Simulation summary

elementary step Mo(C₂H₄)I₃* + * → MoI₃* + C₂H₄* on Mo(110) by harmonic transition-state theory on r2SCAN+rVV10//rev-vdW-DF2 (remark: the same calculation in rev-vdW-DF2 missed its lab check on barriers; the barrier may be far too high, as the path may not begin at the reactant's lowest pose; only an estimate, as no saddle converged) → log10 k_f(200 °C) in s⁻¹ 6.3, log10 k_f(300 °C) in s⁻¹ 7.6, log10 k_f(400 °C) in s⁻¹ 8.4
reaction Ru(tmm)* → Ru* + tmm* on Ru(10-15), tmm: trimethylenemethane by harmonic transition-state theory on optB88-vdW//rev-vdW-DF2 (remark: the same calculation in rev-vdW-DF2 missed its lab check on barriers; the saddle is mainly another motion than the bond's breaking) → log10 k_f(200 °C) in s⁻¹ 8.4, log10 k_f(300 °C) in s⁻¹ 9.1, log10 k_f(400 °C) in s⁻¹ 9.6, log10 of the backward rate constant in site⁻¹ s⁻¹ at 300 °C and unit coverages 9.2
reaction Rh(cyclo[CH2CH2CHCHCH2CHCHCH])(EtCp)* → Rh(EtCp)* + cyclo[CH2CH2CHCHCH2CHCHCH]* on Rh(211) by harmonic transition-state theory on rev-vdW-DF2 (remark: this method missed its lab check on barriers; close to its periodic image, so may depend on the cell's size; the barrier may be far too high, as the path may not begin at the reactant's lowest pose) → log10 k_f(200 °C) in s⁻¹ 4.5, log10 k_f(300 °C) in s⁻¹ 6.0, log10 k_f(400 °C) in s⁻¹ 7.1, log10 of the backward rate constant in site⁻¹ s⁻¹ at 300 °C and unit coverages -2.5
elementary step IrCl₂* + H* → IrCl* + HCl* on Ir(111) by harmonic transition-state theory on r2SCAN+rVV10//rev-vdW-DF2 (remark: the same calculation in rev-vdW-DF2 missed its lab check on barriers; a bond is so stretched that an adsorbate may be little more than its pieces) → log10 of the forward rate coefficient in s⁻¹ per surface site at 200 °C, for unit coverages of the reactants 0.9, log10 of the forward rate coefficient in s⁻¹ per surface site at 300 °C, for unit coverages of the reactants 3.1, log10 of the forward rate coefficient in s⁻¹ per surface site at 400 °C, for unit coverages of the reactants 4.6